Calculated properties

crystal & space group & theory & bulk modulus B [GPa] \\
\hline
Mg2Ir5SiB2 & P4/mbm & r2SCAN & 259 \\